Calculated properties

zinc-blende AlP (space group F-43m), Re on Al's site by r2SCAN with HSE06 band edges (remark: such peaks were too low in GaN) → emission peak if radiative (electron capture at charge +1) 1.09 eV
Al3GaP4 (space group No. 215), Rh_Al, ordered phase of the alloy by r2SCAN with HSE06 band edges (remark: such peaks were too low in GaN) → emission peak if radiative (hole capture at charge -1) 1.17 eV
Al3As4In (space group No. 215), Ta_Al, ordered phase of the alloy by r2SCAN with HSE06 band edges (remark: such peaks were too low in GaN) → emission peak if radiative (electron capture at charge +1) 0.99 eV
CdI2-type hafnium disulphide, Co_Hf by r2SCAN+rVV10 with HSE06 band edges (remark: such peaks were too low in GaN; this method missed its lab check on levels) → emission peak if radiative (electron capture at charge 0) 1.22 eV
Al4Sb3As (space group P-43m), interstitial Cr, an ordered alloy by r2SCAN+rVV10 with HSE06 band edges (remark: a lower state may be missing; a charge may not be stable; such peaks were too low in GaN) → emission peak if radiative (electron capture at charge +2) 1.07 eV
cristobalite-like germanium(IV) selenide (space group No. 122), Mn_Ge by r2SCAN+rVV10 with HSE06 band edges (remark: such peaks were too low in GaN; this method missed its lab check on levels) → emission peak if radiative (hole capture at charge -2) 1.33 eV
2H-molybdenum(IV) telluride (space group No. 194), Ni_i by r2SCAN+rVV10 with HSE06 band edges (remark: a lower state may be missing; such peaks were too low in GaN) → emission peak if radiative (electron capture at charge +1) 0.83 eV
MgSe8Zn7 (space group No. 216), Ir_Zn, ordered compound, not a random alloy, Wyckoff site 4b, 4 × Se at d_avg = 2.47 Å by r2SCAN with HSE06 band edges (remark: such peaks were too low in GaN) → emission peak if radiative (electron capture at charge +1) 1.43 eV
ordered inverse spinel dizinc stannate (space group No. 91), Mo_Zn, substitutional site 4a, coordination number 6 with O ligands, mean bond length at the site 2.13 Å by r2SCAN with HSE06 band edges (remark: a lower state may be missing; an unsure finite-size correction; such peaks were too low in GaN) → emission peak if radiative (electron capture at charge +3) 0.87 eV
zincblende zinc(II) sulfide (space group No. 216), C_i by r2SCAN with HSE06 band edges (remark: a lower state may be missing; such peaks were too low in GaN) → emission peak if radiative (electron capture at charge +1) 1.40 eV
Al2AsSb (space group No. 115), Ru_i, ordered phase of the alloy by r2SCAN+rVV10 with HSE06 band edges (remark: a lower state may be missing; such peaks were too low in GaN) → emission peak if radiative (hole capture at charge 0) 0.74 eV
InAlP2 (space group P-4m2), Bi on In's site by r2SCAN with HSE06 band edges (remark: such peaks were too low in GaN) → emission peak if radiative (electron capture at charge +1) 1.15 eV
rock-salt PbSe (space group Fm-3m), interstitial W by r2SCAN+rVV10 with HSE06 band edges (remark: a lower state may be missing; such peaks were too low in GaN; this method missed its lab check on levels) → emission peak if radiative (hole capture at charge +3) 0.28 eV
ferroelectric LiNbO3 (space group R3c), Pd on Nb's site by r2SCAN with HSE06 band edges (remark: a charge may not be stable; such peaks were too low in GaN) → emission peak if radiative (hole capture at charge -2) 2.23 eV
PbZrO3 (space group Pbam), As on O's site, on the 4e site with 2 Zr + 2 Pb neighbours at a mean 2.33 Å by r2SCAN with HSE06 band edges (remark: such peaks were too low in GaN; this method missed its lab check on levels) → emission peak if radiative (electron capture at charge 0) 1.41 eV
CdMg3Te4 (space group No. 215), Re_Mg, ordered phase of the alloy by r2SCAN+rVV10 with HSE06 band edges (remark: such peaks were too low in GaN) → emission peak if radiative (electron capture at charge +2) 1.94 eV
Al3N4Y (space group No. 8), Pb_Al, ordered-alloy cell, site 2a, N coordination number 4, mean interatomic distance to these N atoms 1.96 Å by r2SCAN with HSE06 band edges (remark: a charge may not be stable; such peaks were too low in GaN; this method missed its lab check on levels) → emission peak if radiative (hole capture at charge 0) 1.20 eV
zincblende cadmium(II) telluride (space group No. 216), Ta_Cd by r2SCAN+rVV10 with HSE06 band edges (remark: such peaks were too low in GaN) → emission peak if radiative (electron capture at charge +2) 0.89 eV
zircon-type ZrSiO4, Zn_i by r2SCAN with HSE06 band edges (remark: a lower state may be missing; a charge may not be stable; such peaks were too low in GaN) → emission peak if radiative (hole capture at charge +1) 3.97 eV
monoclinic zirconium oxide (space group No. 14), Si_i by r2SCAN with HSE06 band edges (remark: a lower state may be missing; such peaks were too low in GaN) → emission peak if radiative (hole capture at charge +2) 1.67 eV
zincblende zinc(II) selenide (space group No. 216), Ir_Zn by r2SCAN with HSE06 band edges (remark: such peaks were too low in GaN) → emission peak if radiative (electron capture at charge +1) 1.39 eV
AlGaSb2 (space group No. 115), Cr_Al, ordered phase of the alloy by r2SCAN+rVV10 with HSE06 band edges (remark: such peaks were too low in GaN; this method missed its lab check on levels) → emission peak if radiative (hole capture at charge -1) 0.52 eV
GaAl7N8 (space group Cm), Ca on Al's site, an ordered alloy, on the 2a site with 4 N neighbours at a mean 1.90 Å by r2SCAN with HSE06 band edges + a polaron self-interaction correction (remark: such peaks were too low in GaN; this method missed its lab check on levels) → emission peak if radiative (electron capture at charge 0) 3.13 eV